First-principles data

With HSE06+D3(BJ), we obtain for triclinic C9H5F3MoO3 in No. 1 (under 2 GPa pressure) a theoretical smallest valence-to-conduction band gap at the same k-point of 4.227 eV. Calculations on hexagonal Ti12AlSi5C6 in No. 189 with PBEsol yield an average volume per atom of 12.7 A^3/atom. With r2SCAN, we obtain for orthorhombic IrMoO5 in No. 38 (under 8 GPa pressure) an average volume per atom of 12.6 A^3/atom. Calculations on Ca2Au4Zn3Ga in P-4m2 (-3% uniaxial strain along [110]) with vdW-DF-C09 (remark: doubtful) yield an electronic density of states near the Fermi level (within about 0.2 eV) of 0.402 states/eV per atom. With PBEsol, we obtain for BaSr3Cd4Bi4S2 in Amm2 (at 6 GPa) an average volume per atom of 27.7 A^3/atom. Calculations on trigonal In2B2N3As in No. 156 with LDA (remark: doubtful) yield an electronic density of states near the Fermi level (within about 0.2 eV) of 0.425 states/eV per atom. Calculations on orthorhombic GdCoGa2 in No. 65 with r2SCAN yield a magnetization M of 1.75 Bohr magnetons per atom. With SevenNet-l3i5 (machine-learned potential), we obtain for G-phase MnAl12 a formation energy from the elements of -0.12 eV atom⁻¹.